Simulation summary

When RbHSO$_4$ (rubidium bisulfate) (space group P2$_1$/c) is calculated with r2SCAN, the one-dimensional r.m.s. amplitude of vibration of rubidium atoms at 298 K is 0.158 angstrom, the one-dimensional r.m.s. amplitude of vibration of hydrogen atoms at 298 K is 0.192 angstrom, the one-dimensional r.m.s. amplitude of vibration of sulfur atoms at 298 K is 0.135 angstrom and the one-dimensional r.m.s. amplitude of vibration of oxygen atoms at 298 K is 0.185 angstrom.

We ran r2SCAN on CaGa$_2$O$_4$ (calcium gallate) (space group Fd$\bar{3}$m) and found that its upper limit of the phonon spectrum is 719 cm^-1, its first moment of the normalized phonon density of states is 348 cm^-1, its Debye temperature from the mean lattice vibrational frequency is 668 K, its widest phononic band gap is 24 cm^-1, its vibrational zero-point energy is 64.7 meV atom⁻¹ and its specific isochoric heat capacity c$_v$ at T = 298 K is 0.557 kJ/(kg K).

We ran r2SCAN on keatite (silicon dioxide) and found that its nearest-neighbour Si–O distance is 1.61 angstrom.

When BiSbTe$_3$ (space group P2$_1$/m) is calculated with HSE06 with spin–orbit coupling, the undoped Seebeck coefficient along the third-best conducting direction at room temperature is -64 μV/K, the undoped Seebeck coefficient along the third-best conducting direction at 600 K is 12 μV/K and the undoped Seebeck coefficient along the third-best conducting direction at 900 K is 64 μV/K.